{"compound": "w-AlN", "system": "Ti interstitial, q = +2, 2 unpaired spins", "method": "r²SCAN", "dNN(Ti–N) [Å]": 2.00, "spring constant for stretching between titanium and the closest nitrogen atom [eV/Å²]": 11.7, "distance from Ti to each of its 2nd to 3rd closest N neighbors [Å]": 2.16, "k_stretch(Ti–N) for the 2nd–3rd closest N atoms to Ti [eV/Å²]": 6.5, "distance from Ti to each of its 4th through 5th closest N neighbors [Å]": 2.26, "radial spring constant between titanium and the 4th to 5th closest nitrogen atoms [eV/Å²]": 3.3}